DFT results

1. Ir(100) slab with a single H-for-Ir substitution at 3.8 Å depth, H against the vacancy wall, formation of the vacancy counted: rev-vdW-DF2 (remark: the real surface reconstructs, unlike this one) height of the hydrogen atom over the uppermost atoms of the pristine surface -4.49 Å, off-site displacement of H 1.24 Å, nearest-neighbor H–Ir distance 1.86 Å, net charge on hydrogen (Bader partitioning) -0.04 e, largest atomic displacement in the host lattice 0.06 Å
2. H in a subsurface interstitial site of stepped Rh(211), least tightly bound of 7 adsorbed H per cell (9.9 per nm²), incorporated at its most favorable site up to 2.15 Å into the slab, with the others kept on the surface: rev-vdW-DF2 height of the hydrogen atom over the uppermost atoms of the pristine surface -1.99 Å, nearest-neighbor H–Rh distance 1.85 Å, distance between H and its nearest H neighbour in the adsorbed layer 2.44 Å, net charge on hydrogen (Bader partitioning) -0.06 e
3. subsurface H interstitial at the Al-terminated NiAl(100) surface, least tightly bound of 7 adsorbed H per cell (10.6 per nm²), incorporated at its most favorable site up to 2.15 Å into the slab, with the others kept on the surface: rev-vdW-DF2 height of the hydrogen atom over the uppermost atoms of the pristine surface -0.41 Å, nearest-neighbor H–Ni distance 1.64 Å, nearest-neighbor H–Al distance 1.83 Å, distance between H and its nearest H neighbour in the adsorbed layer 2.66 Å, net charge on hydrogen (Bader partitioning) -0.64 e
4. Cu(100) slab with a single H-for-Cu substitution at 3.6 Å depth, H against the vacancy wall, formation of the vacancy counted: rev-vdW-DF2 height of the hydrogen atom over the uppermost atoms of the pristine surface -3.55 Å, off-site displacement of H 1.70 Å, nearest-neighbor H–Cu distance 1.81 Å, net charge on hydrogen (Bader partitioning) -0.20 e, largest atomic displacement in the host lattice 0.04 Å